Computed values

Compound, Symmetry, Functional, Electron mass (in the ab plane) [m_e]
K4NpPu3O8, R-3m, r2SCAN, 9.9